DFT results

With PBEsol on HSE06 bands+SOC, we obtain for ordered Ge0.125Si0.875 (P-43m, #215) (remark: doubtful) an isotropically averaged electron mobility μe at room temperature of 1875 cm²/Vs, a μn (∥ stress, 300 K) of 1875 cm²/Vs, an average electron mobility perpendicular to the stress at room temperature of 1875 cm²/Vs, a directionally averaged hole mobility at room temperature of 766.9 cm²/Vs, a hole mobility along the stress direction at room temperature of 766.9 cm²/Vs and a 300 K mobility of holes averaged over directions perpendicular to the stress of 766.9 cm²/Vs. Calculations on NaSbSe2 (R3m, #160) with PBEsol on HSE06 bands+SOC yield an isotropically averaged electron mobility μe at room temperature of 177.9 cm²/Vs, a μe,ab (300 K) of 230.7 cm²/Vs, a mobility of electrons parallel to the c axis at room temperature of 72.48 cm²/Vs, a directionally averaged hole mobility at room temperature of 17.93 cm²/Vs, a μh (⊥ c, 300 K) of 18.99 cm²/Vs and a mobility of holes in the c direction at room temperature of 15.82 cm²/Vs. Calculations on ordered Mg0.5Zn0.5O (P4/mmm, #123) (at 15 gigapascals) with PBEsol on HSE06 bands+SOC yield an isotropically averaged electron mobility μe at room temperature of 383.1 cm²/Vs, a μe,ab (300 K) of 384.5 cm²/Vs and a mobility of electrons parallel to the c axis at room temperature of 380.4 cm²/Vs. With PBEsol on HSE06 bands+SOC, we obtain for TiSiC2 (R3m, #160) (uniaxial strain ∥ [0001]: -0.5%) (remark: doubtful) an isotropically averaged electron mobility μe at room temperature of 83.13 cm²/Vs, a μn (∥ stress, 300 K) of 70.75 cm²/Vs and an average electron mobility perpendicular to the stress at room temperature of 89.32 cm²/Vs. Calculations on ZnWN2 (P6_3/mmc, #194) ((10-10) plane strained biaxially by -1.5%) with PBEsol on HSE06 bands+SOC yield an isotropically averaged electron mobility μe at room temperature of 111.5 cm²/Vs, a μn (∥ strain plane, avg., 300 K) of 120.4 cm²/Vs, a 300 K electron mobility, perpendicular to the plane of strain of 93.63 cm²/Vs, a directionally averaged hole mobility at room temperature of 90.39 cm²/Vs, an in-plane averaged hole mobility μh (strained plane, T = 300 K) of 84.92 cm²/Vs and a p-type carrier mobility at room temperature, perpendicular to the plane of applied strain of 101.3 cm²/Vs. With PBEsol on HSE06 bands+SOC, we obtain for AuScS2 (R-3m) an isotropically averaged electron mobility μe at room temperature of 51.15 cm²/Vs, a μe,ab (300 K) of 52.79 cm²/Vs, a mobility of electrons parallel to the c axis at room temperature of 47.86 cm²/Vs, a directionally averaged hole mobility at room temperature of 135.6 cm²/Vs, a μh (⊥ c, 300 K) of 116.3 cm²/Vs and a mobility of holes in the c direction at room temperature of 174.2 cm²/Vs. With PBEsol on HSE06 bands+SOC, we obtain for Mg3BN3 (P4/mmm, #123) ((001) plane strained biaxially by -0.8%) an isotropically averaged electron mobility μe at room temperature of 186.3 cm²/Vs, a μn (∥ strain plane, avg., 300 K) of 225.6 cm²/Vs and a 300 K electron mobility, perpendicular to the plane of strain of 107.8 cm²/Vs. With PBEsol on HSE06 bands+SOC, we obtain for chalcopyrite ZnSnN2 (I-42d) (+2% uniaxial strain along [001]) an isotropically averaged electron mobility μe at room temperature of 2364 cm²/Vs, a μn (∥ stress, 300 K) of 2282 cm²/Vs, an average electron mobility perpendicular to the stress at room temperature of 2406 cm²/Vs, a directionally averaged hole mobility at room temperature of 81.44 cm²/Vs, a hole mobility along the stress direction at room temperature of 73.26 cm²/Vs and a 300 K mobility of holes averaged over directions perpendicular to the stress of 85.54 cm²/Vs. Measurements on ZnSnN2 (amorphous) find an electron mobility of 5.54 cm²/(V s) (nanostructure, film, 8.4e+18 carriers per cm³, Hall mobility, n-type, annealed at 350 °C, X-ray amorphous, nanocrystalline, Hall effect). Calculations on ordered MgSe0.5Te0.5 (R3m, #160) with PBEsol on HSE06 bands+SOC yield an isotropically averaged electron mobility μe at room temperature of 322.9 cm²/Vs, a μe,ab (300 K) of 315.0 cm²/Vs, a mobility of electrons parallel to the c axis at room temperature of 338.8 cm²/Vs, a directionally averaged hole mobility at room temperature of 36.44 cm²/Vs, a μh (⊥ c, 300 K) of 53.50 cm²/Vs and a mobility of holes in the c direction at room temperature of 2.307 cm²/Vs. Calculations on CdI2-type SiS2 (uniaxial strain ∥ [11-20]: +1.5%) with PBEsol on HSE06 bands+SOC yield an isotropically averaged electron mobility μe at room temperature of 144.2 cm²/Vs, a μn (∥ stress, 300 K) of 299.5 cm²/Vs and an average electron mobility perpendicular to the stress at room temperature of 66.56 cm²/Vs. With PBEsol on HSE06 bands+SOC, we obtain for zinc-blende Si0.5Ge0.5 ((111) plane strained biaxially by +1%) an isotropically averaged electron mobility μe at room temperature of 789.6 cm²/Vs, a μn (∥ strain plane, avg., 300 K) of 849.1 cm²/Vs, a 300 K electron mobility, perpendicular to the plane of strain of 670.4 cm²/Vs, a directionally averaged hole mobility at room temperature of 2691 cm²/Vs, an in-plane averaged hole mobility μh (strained plane, T = 300 K) of 1139 cm²/Vs and a p-type carrier mobility at room temperature, perpendicular to the plane of applied strain of 5797 cm²/Vs. Calculations on chalcopyrite AgAlS2 (I-42d, #122) with PBEsol on HSE06 bands+SOC (remark: doubtful) yield an isotropically averaged electron mobility μe at room temperature of 328.2 cm²/Vs, a μe,ab (300 K) of 325.2 cm²/Vs, a mobility of electrons parallel to the c axis at room temperature of 334.1 cm²/Vs, a μn (∥ strain plane, avg., 300 K) of 329.6 cm²/Vs and a 300 K electron mobility, perpendicular to the plane of strain of 325.2 cm²/Vs. With PBEsol on HSE06 bands+SOC, we obtain for berndtite (SnS2) (P-3m1, #164) an isotropically averaged electron mobility μe at room temperature of 53.75 cm²/Vs, a μe,ab (300 K) of 63.47 cm²/Vs and a mobility of electrons parallel to the c axis at room temperature of 34.31 cm²/Vs. When it is measured, the electron mobility is 46 cm²/(V s) (single crystal, 298 K, n-type, vapor transport, annealed 500 C in sulfur), the electron mobility is 18 cm²/(V s) (Hall mobility, n-type) and the electron mobility is 50 cm²/(V s) (single crystal). Calculations on Ba2AgSb (Fm-3m, #225) with PBEsol on HSE06 bands+SOC yield an isotropically averaged electron mobility μe at room temperature of 476.0 cm²/Vs and a directionally averaged hole mobility at room temperature of 234.9 cm²/Vs. With PBEsol on HSE06 bands+SOC, we obtain for wurtzite InN (P6_3mc, #186) (uniaxial strain ∥ [1-100]: +3%) an isotropically averaged electron mobility μe at room temperature of 6166 cm²/Vs, a μn (∥ stress, 300 K) of 6094 cm²/Vs, an average electron mobility perpendicular to the stress at room temperature of 6202 cm²/Vs, a directionally averaged hole mobility at room temperature of 94.87 cm²/Vs, a hole mobility along the stress direction at room temperature of 44.60 cm²/Vs and a 300 K mobility of holes averaged over directions perpendicular to the stress of 120.0 cm²/Vs. Experiment gives InN (wurtzite, P63mc) an electron mobility of 3200 cm²/(V s) (298 K, low doping). Experiment gives unstrained InN (wurtzite, P63mc) a hole mobility of 30 cm²/(V s) (300 K). Calculations on ordered Sc0.25Ga0.5Al0.25N (Amm2, #38) (uniaxial strain ∥ [100]: +1.5%) with PBEsol on HSE06 bands+SOC yield an isotropically averaged electron mobility μe at room temperature of 1059 cm²/Vs, a μn (∥ stress, 300 K) of 1182 cm²/Vs, an average electron mobility perpendicular to the stress at room temperature of 997.2 cm²/Vs, a directionally averaged hole mobility at room temperature of 34.61 cm²/Vs, a hole mobility along the stress direction at room temperature of 12.56 cm²/Vs and a 300 K mobility of holes averaged over directions perpendicular to the stress of 45.64 cm²/Vs. Calculations on hexagonal Y2O2S (P-3m1) with PBEsol on HSE06 bands+SOC yield an isotropically averaged electron mobility μe at room temperature of 50.04 cm²/Vs, a μe,ab (300 K) of 53.52 cm²/Vs and a mobility of electrons parallel to the c axis at room temperature of 43.10 cm²/Vs. With PBEsol on HSE06 bands+SOC, we obtain for In2S2Se (Imm2, #44) an isotropically averaged electron mobility μe at room temperature of 209.9 cm²/Vs. Calculations on AlPO4 (Cmmm, #65) with PBEsol on HSE06 bands+SOC yield an isotropically averaged electron mobility μe at room temperature of 239.3 cm²/Vs. With PBEsol on HSE06 bands+SOC, we obtain for zinc-blende CdSe (F-43m, #216) ((110) plane strained biaxially by +2.4%) an isotropically averaged electron mobility μe at room temperature of 722.5 cm²/Vs, a μn (∥ strain plane, avg., 300 K) of 725.0 cm²/Vs, a 300 K electron mobility, perpendicular to the plane of strain of 717.4 cm²/Vs, a directionally averaged hole mobility at room temperature of 62.44 cm²/Vs, an in-plane averaged hole mobility μh (strained plane, T = 300 K) of 34.28 cm²/Vs and a p-type carrier mobility at room temperature, perpendicular to the plane of applied strain of 118.8 cm²/Vs. In the lab, unstrained CdSe (zincblende, F-43m) shows a hole mobility of 10 cm²/(V s) (intrinsic). In the lab, unstrained CdSe (β, F-43m) shows an electron mobility of 500 cm²/(V s) (single crystal, 300 K, largest measured, nearly pure). With PBEsol on HSE06 bands+SOC, we obtain for AlN (Fm-3m) (-0.5% biaxial strain in the (001) plane) an isotropically averaged electron mobility μe at room temperature of 794.4 cm²/Vs, a μn (∥ strain plane, avg., 300 K) of 754.3 cm²/Vs, a 300 K electron mobility, perpendicular to the plane of strain of 874.6 cm²/Vs, a directionally averaged hole mobility at room temperature of 104.4 cm²/Vs, an in-plane averaged hole mobility μh (strained plane, T = 300 K) of 101.4 cm²/Vs and a p-type carrier mobility at room temperature, perpendicular to the plane of applied strain of 110.3 cm²/Vs. In experiments on unstrained AlN (P63mc), the electron mobility is 426 cm²/(V s). In experiments on unstrained AlN (wurtzite, P63mc), the hole mobility is 14 cm²/(V s) (highest value). With PBEsol on HSE06 bands+SOC, we obtain for MgZn2N2 (P-3m1) (+2% biaxial strain in the (0001) plane) an isotropically averaged electron mobility μe at room temperature of 842.6 cm²/Vs, a μn (∥ strain plane, avg., 300 K) of 827.6 cm²/Vs and a 300 K electron mobility, perpendicular to the plane of strain of 872.7 cm²/Vs. Calculations on CuPt-ordered InGaP2 (R3m) (+2% biaxial strain in the (10-10) plane) with PBEsol on HSE06 bands+SOC yield an isotropically averaged electron mobility μe at room temperature of 2533 cm²/Vs, a μn (∥ strain plane, avg., 300 K) of 2450 cm²/Vs, a 300 K electron mobility, perpendicular to the plane of strain of 2699 cm²/Vs, a directionally averaged hole mobility at room temperature of 271.9 cm²/Vs, an in-plane averaged hole mobility μh (strained plane, T = 300 K) of 123.6 cm²/Vs and a p-type carrier mobility at room temperature, perpendicular to the plane of applied strain of 568.7 cm²/Vs. As measured, Ga0.5In0.5P (alloy, F-43m) has an electron mobility of 3000 cm²/(V s) (2e+15 carriers per cm³, 300 K, undoped, n-type) and a hole mobility of 40 cm²/(V s) (1e+18 carriers per cm³, 300 K, p-type, Zn-doped). With PBEsol on HSE06 bands+SOC, we obtain for Na2Mg2PSb (P4mm) an isotropically averaged electron mobility μe at room temperature of 136.0 cm²/Vs, a μe,ab (300 K) of 142.3 cm²/Vs, a mobility of electrons parallel to the c axis at room temperature of 123.4 cm²/Vs, a directionally averaged hole mobility at room temperature of 36.04 cm²/Vs, a μh (⊥ c, 300 K) of 47.63 cm²/Vs and a mobility of holes in the c direction at room temperature of 12.87 cm²/Vs.